Simulation summary

DFT-r2SCAN run on Sr2Ru2CP2 (C2/m) finished: ⟨V_Bader⟩(Sr) = 18.2 Å³, ⟨V_Bader⟩(Ru) = 18.1 Å³, ⟨V_Bader⟩(C) = 13.8 Å³, ⟨V_Bader⟩(P) = 23.3 Å³
DFT-r2SCAN run on AgGaZn₂ (R3m) finished: ⟨V_Bader⟩(Ag) = 17.5 Å³, ⟨V_Bader⟩(Zn) = 14.5 Å³, ⟨V_Bader⟩(Ga) = 16.8 Å³
DFT-r2SCAN run on Ga₈La₂Rh (P4/mmm) finished: ⟨V_Bader⟩(La) = 21.3 Å³, ⟨V_Bader⟩(Rh) = 20.2 Å³, ⟨V_Bader⟩(Ga) = 20.2 Å³
DFT-r2SCAN run on CrTe₂Zr₆ (P-62m) finished: ⟨V_Bader⟩(Zr) = 18.7 Å³, ⟨V_Bader⟩(Cr) = 22.6 Å³, ⟨V_Bader⟩(Te) = 30.6 Å³
r²SCAN+rVV10 run on Fr2Ag2ZrTe4 (C222) finished: ⟨V_Bader⟩(Fr) = 43.1 Å³, ⟨V_Bader⟩(Ag) = 24.6 Å³, ⟨V_Bader⟩(Zr) = 16.8 Å³, ⟨V_Bader⟩(Te) = 45.4 Å³
DFT-r2SCAN run on O₆RhSr₂Zn (R-3) finished: ⟨V_Bader⟩(Sr) = 15.7 Å³, ⟨V_Bader⟩(Zn) = 8.0 Å³, ⟨V_Bader⟩(Rh) = 9.4 Å³, ⟨V_Bader⟩(O) = 12.3 Å³
DFT-r2SCAN run on Al₃Au₇ (P6₃mc) finished: ⟨V_Bader⟩(Au) = 22.5 Å³, ⟨V_Bader⟩(Al) = 6.5 Å³
r²SCAN+rVV10 run on Hf₂MnNa₂Se₆ (C2/m) finished: ⟨V_Bader⟩(Na) = 9.4 Å³, ⟨V_Bader⟩(Mn) = 12.4 Å³, ⟨V_Bader⟩(Hf) = 13.1 Å³, ⟨V_Bader⟩(Se) = 34.4 Å³